DFT results

formula	symmetry	case	theory	result
tetragonal AgIn3As2Te2	P-4m2	+2.25% shear strain between [001] and [100]	OFR2	energy relative to the unstrained cell 1.103 meV/atom; shear stress 0.517 GPa
tetragonal V2Ta5	I4/mmm	-	MACE-MPA-0 (machine-learned potential)	bulk modulus 194 GPa
MgLa2ZrO6	R-3	+1.5% biaxial strain in the (0001) plane	M06-HF	onset of strong absorption (10 per μm) 13.29 eV; reflectance at 589 nm 6.619 %; refractive index at 589 nm 1.693; extinction coefficient at 589 nm 0.000; refractive index at 193 nm 1.763; extinction coefficient at 193 nm 0.000
monoclinic BeCuGaSe3	Cc	-	MACE-MPA-0 (machine-learned potential)	volume 20.8 Å³ per atom